First-principles data

monoclinic HfO2 (P21/c, #14), Sn_Hf–H_i complex, net spin 0 μB at charge -1 and 1 μB at charge -2, in a metastable form at charge -1; DD-r2SCAN (remark: one charge is never the lowest (negative U); the pair isn't bound at some charges; the host also self-traps holes; such values missed their lab check); vertical emission energy if radiative (hole capture at charge -2) 3.96 eV